Calculated properties

According to LDA, Pt4CuAl10 in I4/mmm (+2.4% uniaxial strain along [110], other dimensions held) has a mean density of states in a window of roughly ±0.4 eV centred on EF of 0.372 states/eV per atom. At the PBEsol level, Hf4AlN3 in P63/mmc (+1% biaxial strain in the (0001) plane, other dimensions held) shows a mean density of states in a window of roughly ±0.4 eV centred on EF of 0.228 states/eV per atom, a strain energy per atom of 3.991 meV atom⁻¹ and a mean biaxial stress (tension positive) of 4.846 GPa. According to LDA, BaMoP2O8 in C2/m (+2% biaxial strain in the (001) plane, other dimensions held) (remark: doubtful) has a mean density of states in a window of roughly ±0.4 eV centred on EF of 0.248 states/eV per atom and a spin polarization around the Fermi energy of 90.33 %. According to PBE+D2, CoCuAl in Pm (at 7.5 GPa) has a mean density of states in a window of roughly ±0.4 eV centred on EF of 0.800 states/eV per atom, a spin polarization around the Fermi energy of -39.57 % and a highest spin moment of any atom of 0.973 Bohr magnetons. At the PW91 level, Ta3CN2 in Pmm2 (-2.4% uniaxial strain along [100]) shows a mean density of states in a window of roughly ±0.4 eV centred on EF of 0.242 states/eV per atom. According to PBE, LaFe4As12 in Im-3 (on the lattice of LaFe4P12) (remark: doubtful) has a mean density of states in a window of roughly ±0.4 eV centred on EF of 0.307 states/eV per atom. At the vdW-DF2 level, Al4HfZrC5 in R3m (-1.2% biaxial strain in the (0001) plane) shows a mean density of states in a window of roughly ±0.4 eV centred on EF of 0.149 states/eV per atom. At the PBE level, Ga2InN3 in P-3m1 (on the lattice of Sc2InN3) (remark: doubtful) shows a mean density of states in a window of roughly ±0.4 eV centred on EF of 0.095 states/eV per atom. At the PBEsol level, RbFe2Bi2 in I4/mmm (spins alternating (001) planes) shows a mean density of states in a window of roughly ±0.4 eV centred on EF of 0.535 states/eV per atom and a highest spin moment of any atom of 2.240 Bohr magnetons. At the GFN1-xTB (tight binding) level, NbW3Se8 in P-6m2 (+2% biaxial strain in the (0001) plane) shows a mean density of states in a window of roughly ±0.4 eV centred on EF of 0.294 states/eV per atom, a strain energy per atom of 8.086 meV atom⁻¹ and a mean biaxial stress (tension positive) of 3.342 GPa. According to PBEsol, HfTa3O8 in P4/mmm (remark: doubtful) has a mean density of states in a window of roughly ±0.4 eV centred on EF of 0.742 states/eV per atom. At the PBE level, W2Nb2Se7Te in Pm shows a mean density of states in a window of roughly ±0.4 eV centred on EF of 0.456 states/eV per atom. According to r2SCAN, NbTiV2O8 in Pm has a mean density of states in a window of roughly ±0.4 eV centred on EF of 0.286 states/eV per atom, a spin polarization around the Fermi energy of 95.59 % and a highest spin moment of any atom of 1.482 Bohr magnetons. According to PBEsol, TiFe3Ge8 in C222 has a mean density of states in a window of roughly ±0.4 eV centred on EF of 0.620 states/eV per atom, a spin polarization around the Fermi energy of -17.78 % and a highest spin moment of any atom of 1.256 Bohr magnetons. At the LDA level, ZrCo6Ge6 in P6/mmm shows a mean density of states in a window of roughly ±0.4 eV centred on EF of 0.800 states/eV per atom. According to PBEsol, Zr2TiN3 in P21/m has a mean density of states in a window of roughly ±0.4 eV centred on EF of 0.361 states/eV per atom. According to LAK, NbTi3O8 in C2/m (remark: doubtful) has a mean density of states in a window of roughly ±0.4 eV centred on EF of 0.350 states/eV per atom. According to PBE+D3(BJ), InB7P8 in Pmm2 (at 3 GPa) has a mean density of states in a window of roughly ±0.4 eV centred on EF of 0.097 states/eV per atom. According to RPBE, Fe7Co4Ni3 in Pm has a mean density of states in a window of roughly ±0.4 eV centred on EF of 1.040 states/eV per atom, a spin polarization around the Fermi energy of -40.97 % and a highest spin moment of any atom of 2.574 Bohr magnetons. According to PBEsol, HfSi5C3Ge3 in P3m1 has a mean density of states in a window of roughly ±0.4 eV centred on EF of 0.288 states/eV per atom. At the PBE level, MoRuN2 in Cmc21 (-2% biaxial strain in the (001) plane) shows a mean density of states in a window of roughly ±0.4 eV centred on EF of 0.542 states/eV per atom, a strain energy per atom of 13.00 meV atom⁻¹ and a mean biaxial stress (tension positive) of -10.57 GPa. According to PBE, HfNb2Mo3N6 in P-6m2 (P-6m2 order with 0% unlike pairs) has a mean density of states in a window of roughly ±0.4 eV centred on EF of 0.487 states/eV per atom. According to PBEsol, Mn2AuZn in P4/mmm (+2% uniaxial strain along [110]) has a mean density of states in a window of roughly ±0.4 eV centred on EF of 0.673 states/eV per atom, a highest spin moment of any atom of 3.345 Bohr magnetons, a strain energy per atom of 2.354 meV atom⁻¹ and a uniaxial stress (tension positive) of 2.656 GPa. At the PBEsol level, WMo2N3 in P63/mmc (-0.8% biaxial strain in the (0001) plane) shows a mean density of states in a window of roughly ±0.4 eV centred on EF of 0.454 states/eV per atom, a strain energy per atom of 3.182 meV atom⁻¹ and a mean biaxial stress (tension positive) of -6.032 GPa. At the PBEsol level, TiNiCu2Al8 in P422 (+1.2% biaxial strain in the (110) plane) shows a mean density of states in a window of roughly ±0.4 eV centred on EF of 0.448 states/eV per atom, a strain energy per atom of 1.611 meV atom⁻¹ and a mean biaxial stress (tension positive) of 1.524 GPa. According to PBEsol, BaHfV2O7 in Imma has a mean density of states in a window of roughly ±0.4 eV centred on EF of 0.339 states/eV per atom, a spin polarization around the Fermi energy of 81.04 % and a highest spin moment of any atom of 1.070 Bohr magnetons. According to r²SCAN+rVV10, TiNbGeSi3 in C222 has a mean density of states in a window of roughly ±0.4 eV centred on EF of 0.268 states/eV per atom. At the LDA level, Hf3NbS8 in I-42m (remark: doubtful) shows a mean density of states in a window of roughly ±0.4 eV centred on EF of 0.347 states/eV per atom. According to PBE+D3(BJ), Mo4S5SeTe2 in P3m1 has a mean density of states in a window of roughly ±0.4 eV centred on EF of 0.115 states/eV per atom. At the r²SCAN+rVV10+SOC level, NbWMo2S8 in P-6m2 (at 0.5 GPa) shows a mean density of states in a window of roughly ±0.4 eV centred on EF of 0.182 states/eV per atom. According to rSCAN, HfTi5Si6 in Pmmm (at 5 GPa) has a mean density of states in a window of roughly ±0.4 eV centred on EF of 0.517 states/eV per atom. At the r2SCAN level, HfZr4TiN6 in Cm shows a mean density of states in a window of roughly ±0.4 eV centred on EF of 0.282 states/eV per atom.